Calculated properties

Within PBEsol, V$_5$SiC$_2$ in I4/mcm is found to have a net moment of 0.00 μB per atom.
Within HSE06, Hf24Si7CO64 in P-42m is found to have a computed band gap of 6.15 eV.
A (114)-oriented surface of Mn$_5$Ga$_2$Si in I4/mmm was studied in r2SCAN, where its surface energy equals 1.40 J/m².
A (01$\bar{1}$2)-oriented surface of Zr$_2$Zn$_3$Al in R$\bar{3}$m was studied in r2SCAN, where its surface energy equals 1.86 J/m².
Interstitial O (O$_{\mathrm{i}}$) in TeSe in P1 was studied in the study of a defect (r2SCAN+rVV10, against HSE06's band edges), where its defect's formation energy in mid-gap, under the growth that favours it equals 1.12 eV and its interstitial's formation energy in mid-gap, from its element equals -0.55 eV.
A W substitutional on Lu (WLu) in LuBiO$_4$ in P2/c was studied in a hydrogen-like model (on r2SCAN's band mass) (remark: a hydrogen-like estimate), where its defect's donor level by HSE06, below the conduction-band bottom equals 0.00 eV and its defect's deepest level by HSE06, from the nearer band edge equals 0.02 eV.
Within HSE06, Tl2SiSe3 in P-1 is found to have a computed band gap of 2.05 eV. Measurements on Tl2SiSe3 (phase not stated) find a band gap of 2.1 eV.
BaPb$_3$Te$_4$ in R$\bar{3}$m was studied in HSE06 with spin-orbit coupling, where its computed band gap equals 0.65 eV.
NaCu7In8Te16 in I-4 was studied in HSEsol, where its net moment equals 0.00 μB per atom.
Mg4Fe3SnP16O48 in P-1 was studied in r2SCAN+U (remark: the magnetic order is undecided), where its largest atomic moment equals 3.51 μB, its magnetisation equals 0.05 T and its lead of parallel spins over the best other order equals -1 meV per magnetic atom.
Hf$_3$NbB$_4$ in Amm2 was studied in r2SCAN, where its net moment equals 0.00 μB per atom.
Within r2SCAN, a (110)-oriented surface of δ′-LiAl$_3$ is found to have a surface energy of 0.94 J/m².
Within r2SCAN, HfTaV$_4$ in P4/mmm is found to have a largest atomic moment of 1.87 μB, a magnetisation of 0.00 T and a size of the spin polarisation at Fermi level of 0.00 %.
Within r2SCAN, Ho$_4$TeSe$_3$ in P6$_3$/mmc is found to have a density of 8.68 g/cm³, an energy above competing phases of 2 meV/atom and a states at Fermi level of 0.35 per eV per atom.
Ca$_2$Cu$_2$HfS$_5$ in C2/m was studied in r2SCAN, without spin-orbit coupling, over all directions, where its mean electron mass equals 0.49 electron masses.
Within r2SCAN, against HSE06's band edges, interstitial Ni (Ni$_{\mathrm{i}}$) in Mg$_2$ZrO$_4$ in C2/m is found to have a defect's donor level, below the conduction-band bottom of 0.74 eV, a defect's acceptor level, above the valence-band top of 4.86 eV and a defect's deepest level, from the nearer band edge of 2.54 eV.
LaMn3Rh4O12 in Im-3 was studied in HSE06, where its energy of formation equals -1.66 eV per atom.
FeCo$_5$ in Cmmm was studied in r2SCAN, where its energy of formation equals -0.07 eV per atom.
Bi$_2$Ge$_2$O$_7$ in C2/m was studied in HSE06, where its complexity factor of the electrons in HSE06 equals 1, its electron mass in HSE06, in the lightest direction equals 0.44 mₑ, its electron mass in HSE06, in the heaviest direction equals 0.93 mₑ, its least vertical distance from the electrons' band to the next, near its edge, in HSE06 equals 1.55 eV, its assured complexity factor of the electrons in HSE06 equals 1 and its assured density-of-states mass of the electrons in HSE06 equals 0.58 mₑ.
Within derived from HSE06, and from the study of self-trapping (r2SCAN+rVV10, with the carrier's self-interaction removed), with any spin-orbit correction, Mg$_3$SeS$_2$ in Cc is found to have a computed band gap, with any spin-orbit shift, less the depth of the self-trapped hole's level of 3.07 eV.
SmBiO$_4$ in C2/c was studied in r2SCAN+rVV10, where its density equals 8.54 g/cm³ and its energy above competing phases equals -17 meV/atom.
Within HSE06, NaSnO(AsO$_4$) in C2/c is found to have an energy of formation of -1.62 eV per atom.
Within r2SCAN, Li$_7$NbO$_6$ in R3 is found to have a bulk modulus of 102 GPa.
Within r2SCAN+rVV10, a (114)-oriented surface of Mg$_2$Cd$_2$Te$_3$Se in P$\bar{4}$m2 is found to have a surface energy of 0.43 J/m².
Within r2SCAN, VCr$_2$C$_2$ in Cmcm is found to have an energy of formation of -0.17 eV per atom.
Tb$_2$OsAl$_4$Si$_2$ in I4/mmm was studied in derived from r2SCAN, and from the RPA on the lowest face (on RPBE's orbitals, with r2SCAN's relaxation), where its ratio of shear modulus times atomic spacing to surface energy by the RPA equals 15.2.
Cu$_5$Nb$_{24}$S$_{40}$ in Cm was studied in r2SCAN, where its bulk modulus equals 77 GPa.
Within r2SCANh, ScAsTe in P4/nmm is found to have a volume of 22.2 Å³ per atom.
Ni$_3$Cu$_2$Al in P4mm was studied in r2SCAN, where its spin polarisation of the current, negative for the minority spin equals 0.00 %, its lowest plasma frequency of any direction equals 2.28 eV, its highest plasma frequency of any direction equals 3.97 eV, its resistivity times mean free path equals 15.8 10⁻¹⁶ Ω m², its resistivity times mean free path, along the best axis equals 12.3 10⁻¹⁶ Ω m² and its resistivity times mean free path, along the worst axis equals 35.8 10⁻¹⁶ Ω m².
Within r2SCAN, CaPt$_5$As in R$\bar{3}$ is found to have an energy of formation of -0.60 eV per atom.
A (101)-oriented surface of Ta$_3$Nb$_2$Ru in C2/m was studied in r2SCAN, where its work function equals 4.59 eV.
Within r2SCAN, K$_2$CuTaSe$_4$ in Fddd is found to have a bulk modulus of 20 GPa.